According to rMS-RPBEl, Ni2Co2W3NbGe4 (space group Pm, No. 6) (remark: doubtful: it includes the strain energy of another functional's geometry) has an alloy formation enthalpy from the Pm parent compounds NbW3Ni4Ge4 and NbW3Co4Ge4 of 12.14 meV/atom.